Simulation summary

Calculations on BSF in P21/m (at 300 K) with r²SCAN+rVV10 yield a median group velocity of heat-carrying phonons along the direction of highest thermal conductivity of 4.4 km/s and a median relaxation time of heat-carrying phonons along the highest-κ direction of 2.5 ps.
With r²SCAN, we obtain for BaTe3O7 in P21/c a strongest IR peak position of 293 cm-1, an integrated IR intensity (strongest peak) of 682 km/mol, a sum of infrared (IR) band intensities of 8456 km/mol and a max. polar LO freq. of 792 cm-1.
With r²SCAN+U, we obtain for Zn2FeAl3O8 in R-3m (at 300 K) a 3rd-order/2nd-order force ratio in percent for thermal displacements with classical statistics of 13, a percent 4-phonon contribution to τ⁻¹ of heat-carrying phonons of 3 and a tunnelling contribution as a percentage of thermal conductivity of 2.
Calculations on BiCu₃Se₄ in Pmn2₁, #31 with r²SCAN yield an average on-site force constant of Bi of 114 N/m, an average on-site force constant of Cu of 76 N/m and an average on-site force constant of Se of 105 N/m.
Calculations on AlV₃O₉ in C2/c, #15 with r²SCAN (remark: without LO-TO splitting) yield a highest phonon wavenumber at q = 0 (without LO–TO splitting) of 1052 cm-1.
With r²SCAN+rVV10, we obtain for Rb2TiP2 in Ibam (at 300 K) an a-axis lattice thermal conductivity of 1.1 W/mK, a lattice thermal conductivity κl in the b direction of 0.78 W/mK and a lattice thermal conductivity along the c axis of 4.1 W/mK.
Calculations on titanium silicocarbide in P6₃/mmc, #194 with r²SCAN yield a Fermi velocity vF (rms) of 0.48 ×10⁶ m/s, an Allen–Dynes logarithmically averaged phonon energy of 29 meV, a coupling-weighted RMS phonon energy of 40 meV, a product λ⟨ω²⟩ of electron-phonon coupling strength and mean-square phonon energy of 630 meV², a phonon energy ħω where cumulative λ(ω) reaches λ/2 of 34 meV and a maximum phonon energy of 88 meV.
With r²SCAN+SOC, we obtain for InP₅ in Pmc2₁, #26 (remark: The undoped crystal's own electrons and holes change the coefficient by 10 μV/K or more up to 10¹⁸ per cm³ at 600 K and up to 10¹⁹ at 900 K, and the second set's often at heavier doping and lower temperature too. Those values hang on the gap, and on giving electrons and holes the same relaxation time. r2SCAN usually makes a gap too narrow. HSE06 gives these bands a gap of 0.90 eV) an undoped a-axis Seebeck coefficient at room temperature of 289 μV/K, an undoped a-axis Seebeck coefficient at 600 K of 206 μV/K, an undoped a-axis Seebeck coefficient at 900 K of 169 μV/K, an intrinsic Seebeck coefficient along the b axis at room temperature of -822 μV/K, an intrinsic Seebeck coefficient along the b axis at 600 K of -304 μV/K and an intrinsic Seebeck coefficient along the b axis at 900 K of -122 μV/K.